First-principles data

[HISS] diamond-cubic germanium, silicon–nitrogen defect pair (SiGe–NGe), N↑ − N↓ equivalent to 1 μB at q = 0 and 0 μB at q = -1 (remark: from an extrapolated curve; such barriers missed their lab check, and real ones can be far lower): classical barrier to electron trapping by the defect in charge state 0, from configuration-coordinate curves = 0.04 eV, classical hole-capture energy barrier from the crossing of the configuration-coordinate curves, initial charge -1 = 0.02 eV
[HISS] beta-gallium oxide in C2/m, monoclinic, gallium vacancy defect (VGa), Ga site with 4 O ligands, mean bond length 1.84 Å, net spin moment 1 μB when the charge is -2 and 0 μB when it is -3, metastable geometry at charge -2 (remark: one charge is never the lowest (negative U); the carrier changes its orbital on the way; such barriers missed their lab check, and real ones can be far lower): classical barrier to electron trapping by the defect in charge state -2, from configuration-coordinate curves = 0.29 eV, Marcus-theory energy barrier to electron capture, initial charge -2 = 0.37 eV